First-principles data

Q: What does HSE06-D3(BJ)//r2SCAN+rVV10 give for the reaction MoOCl4 → MoOCl3* + Cl* on a-InGaZnO4 (6.9 OH/nm²) (1.16 nm² cell) (remark: not checked against measurements; one patch of a glass that a learned potential made; other bonds change too; the slab has a lower form)?
A: The reaction energy (from the separated reactants to the adsorbed products) is -2.47 eV.

Q: What does HSE06-D3(BJ)//r2SCAN+rVV10 give for the reaction O-H* + HfCp(NMe2)3 → O-Hf(C5H5)(NMe2)2* + HNMe2 (HfCp(NMe2)3 = (cyclopentadienyl)tris(dimethylamido)hafnium) at a full inhibitor layer of 1,2,4-triazole (bound by triazole + OH* → C2H2N3* + H2O; 4.2 per nm²) on a-HfO2 (6.7 OH/nm²) (1.19 nm² cell) (remark: not checked against measurements; a surface atom is drawn up, over an unknown barrier; from a constrained structure, not a true saddle; one patch of a glass that a learned potential made)?
A: The transition-state energy (relative to the separated reactants) is 1.62 eV, the activation barrier (from the adsorbed state) is 2.58 eV and the shift of the transition-state energy by the inhibitor (inhibited less uninhibited surface, each at its best site) is 3.37 eV.